B2 PdCu, Ti substitutional on Pd, 1/16 substitution
functional: HSE06 hybrid DFT
D(E) averaged from about 0.4 eV below to about 0.4 eV above E$_F$: 0.254 states/eV per atom

Pd$_{20}$Te$_7$ [R$\bar{3}$], Pt substitutional on Pd (site 3 of 4), 1/20 substitution
functional: BEEF-vdW
D(E) averaged from about 0.4 eV below to about 0.4 eV above E$_F$: 0.448 states/eV per atom

MgY$_2$Rh [P4/mmm], neutral missing Rh atom, calculated in a cell of 32 atoms
functional: r2SCAN+SOC
D(E) averaged from about 0.4 eV below to about 0.4 eV above E$_F$: 0.701 states/eV per atom

Al$_4$Ti$_3$C$_6$ [R$\bar{3}$m], neutral missing C atom (next to 3 Al and 3 Ti), calculated in a cell of 52 atoms
functional: r2SCAN meta-GGA
D(E) averaged from about 0.4 eV below to about 0.4 eV above E$_F$: 0.174 states/eV per atom